intermetallic MnFePdNi (11-20) surface (P3m1), 6.4 Å film | HSE06 | computed E_g 0.00 eV
Hf2As (hafnium arsenide) (P4/nmm) | TPSS | computed E_g 0.00 eV
Sc3PdAl3Si2 (scandium palladium aluminum silicide) (P-62m) | r²SCAN+D3(BJ) | computed E_g 0.00 eV
intermetallic MgPt2Al (110) surface (P4/mmm), 10.2 Å film | r2SCAN | computed E_g 0.00 eV